## Ta5CoSi2 (P-4m2), on the lattice of V5CoSi2
r2SCAN meta-GGA results
bulk modulus K: 513 GPa

## tetragonal Pt4Cu3Al (I4/mmm, no. 139)
DFT (PBEsol) results
bulk modulus K: 223 GPa

## SrAu2 (P6/mmm), on the lattice of BaAu2
r2SCAN meta-GGA results
bulk modulus K: 37 GPa

## COS (R3m)
PBEsol+D3(BJ) results
bulk modulus K: 7 GPa

## orthorhombic Co4PtNi (Pmm2, no. 25)
EAM (force field) results
bulk modulus K: 185 GPa

## orthorhombic IrCo6Ag5 (Cmmm, no. 65)
SevenNet-l3i5 (machine-learned potential) results
bulk modulus K: 150 GPa

## Ti6NbWFe4 (I4/mmm)
PET-OMat-S (machine-learned potential) results
bulk modulus K: 172 GPa

## rhombohedral In5GaAlP7 (R3m, no. 160)
PET-OMat-S (machine-learned potential) results
bulk modulus K: 63 GPa

## rhombohedral Gd2C (R-3m, no. 166)
HSE06 hybrid DFT results
bulk modulus K: 51 GPa

## rhombohedral LiTaO2 (R3m, no. 160)
DFT-LDA results
bulk modulus K: 178 GPa

## monoclinic Sc4SnAsTe2 (P2/m, no. 10)
DFT (PBEsol) results
bulk modulus K: 72 GPa

## rhombohedral Ga3N2As (R32, no. 155)
r²SCAN+rVV10 results
bulk modulus K: 41 GPa

## trigonal GaSnO3 (P-31m, no. 162)
r2SCAN meta-GGA results
bulk modulus K: 109 GPa

## rhombohedral AuAgPd2In (R3m, no. 160)
MACE-MPA-0 (machine-learned potential) results
bulk modulus K: 101 GPa

## orthorhombic Zn6Te5S (I222, no. 23)
Stillinger-Weber (force field) results
remark: doubtful: it relaxed to a cell whose proportions differ from the given one's by over 8%
bulk modulus K: 85 GPa

## cubic TiPtPb (F-43m, no. 216), on the lattice of HfPtPb
vdW-DF3-opt2 results
bulk modulus K: 92 GPa